Computed values

With r2SCAN+rVV10, we obtain for the ligand transfer F* + SnCl4 → Cl* + SnFCl3, which hands Cl to the added Al atom (originally bonded to 5 F) on α-AlF3(01-12) with one added AlF3 unit (1.92 nm² cell) a length of the new Cl-Al bond in the product of 2.06 Å.